AsRhTi [Pnma], compare: structure | RPBE | band gap in RPBE 0.00 eV